Within r2SCAN, K3FrBr4 in Cmmm, no. 65 (remark: without LO-TO splitting) is found to have a highest zone-center phonon of 132 cm⁻¹.